First-principles data

Within DFT (r2SCAN), Rb2CdF2I2 in I4/mmm is found to have a density of 4.737 g/cm³, a mean distance to the nearest neighbour of 2.707 Å, a lattice constant a of 4.816 Å, a lattice constant c of 17.39 Å and a mean distance from the I site to its first shell of neighbours of 2.852 Å.